Computed values

With HSE06 hybrid DFT, we obtain for the N–Mg complex (N(C)–Mg(C)) in C (space group Fd-3m) (charge 0, spin 1/2, about Cs symmetry, nucleus: C with 4 C at 1.52 to 1.55 Å, 2.3 Å from the atom with the most spin, mean of 2 alike) an isotropic ¹³C hyperfine coupling a of 30.2 MHz, an axial ¹³C hyperfine coupling b (A∥ = a + 2b) of 5.49 MHz, a net spin on the atom (in its Voronoi cell) of 0.041 electrons, a net s spin on the atom (in its PAW sphere) of 0.005 electrons and a net p spin on the atom (in its PAW sphere) of 0.026 electrons. Calculations on the Cl–Al complex (Cl(C)–Al(Si)) in 4H-SiC (4H polytype, charge -1, spin 1/2, on the hexagonal site of C and the quasi-cubic site of Si, about C1 symmetry, nucleus: C with 4 Si at 1.88 to 1.89 Å, 4.39 Å from the atom with the most spin, mean of 2 alike) with HSE06 hybrid DFT yield an isotropic ¹³C hyperfine coupling a of 24.4 MHz, an axial ¹³C hyperfine coupling b (A∥ = a + 2b) of 1.28 MHz, a net spin on the atom (in its Voronoi cell) of 0.015 electrons, a net s spin on the atom (in its PAW sphere) of 0.004 electrons and a net p spin on the atom (in its PAW sphere) of 0.006 electrons.